Calculated properties

the study of doping limits (r²SCAN+rVV10, against HSE06's band edges) predicts that Sb2SeS2 (space group Pnma) has an n-type doping limit below the CBM of 0.04 eV and a p-type Fermi-level pinning energy above the valence-band maximum of -0.36 eV. the study of doping limits (r²SCAN+rVV10, against HSE06's band edges) gives DyY3S6 (space group P21/m) an n-type doping limit below the CBM of -1.53 eV and a p-type Fermi-level pinning energy above the valence-band maximum of 0.07 eV. the study of doping limits (r²SCAN, against HSE06's band edges) predicts that AgSbSiO5 (space group Pnna) has an n-type doping limit below the CBM of 0.96 eV. the study of doping limits (r²SCAN, against HSE06's band edges) gives Zn8P2SeS3Br2 (space group P-4) an n-type doping limit below the CBM of 1.07 eV, a p-type Fermi-level pinning energy above the valence-band maximum of 1.07 eV and a minimum of the electron and hole doping limits of 1.07 eV.